Compound & Space group & Case & Theory & Result & observed \\
\hline
(100)-oriented BeZn3Te4 surface & No. 121 & 11.9-Å-thick slab & HISS & computed min. direct gap 1.952 eV & - \\
Cu2MoSe4 & No. 121 & freestanding sheet, 4-layer stack & optPBE-vdW & computed min. direct gap 1.230 eV & - \\
Mg3Zn3S5Se & Cm & - & mTASK & computed min. direct gap 4.796 eV & - \\
ordered In0.8Ga0.2P0.4As0.6 & No. 5 & - & HSE06 & computed min. direct gap 0.924 eV & - \\
ZnSe & No. 59 & - & HSE12s & computed min. direct gap 2.585 eV & ZnSe (zincblende, F-43m): band gap 2.67 eV \\
Ga5N2P3 & No. 44 & - & HSEsol & computed min. direct gap 0.854 eV & - \\
(010)-oriented ordered ZnSe0.5Te0.5 surface & No. 8 & 10.4-Å-thick slab & HSE06 & computed min. direct gap 2.619 eV & bulk ZnSe0.5Te0.5 (alloy, F-43m): band gap 2.12 eV \\
(010)-oriented ordered Mg0.4Cd0.6Se0.4Te0.6 surface & No. 8 & 4.5-Å-thick slab & HSE06 & computed min. direct gap 3.154 eV & - \\
Hf2ZrS4Se2 & No. 8 & freestanding sheet, 1 monolayer & HSE06+D3 & computed min. direct gap 1.723 eV; harmonic mean of the directional hole effective masses 0.235 m_0 & - \\
(110)-oriented ordered Sn0.5Ge0.25Si0.25 surface & No. 122 & d_slab = 4.3 Å, hydrogen termination & HISS & computed min. direct gap 2.818 eV & - \\
(100)-oriented AgCuIn2Te4 surface & No. 121 & 15.8-Å-thick slab & HSE06 & computed min. direct gap 0.826 eV & - \\
(110)-oriented ordered TlBr0.8I0.2 surface & No. 139 & 13.3-Å-thick slab & r²SCAN & computed min. direct gap 2.738 eV & - \\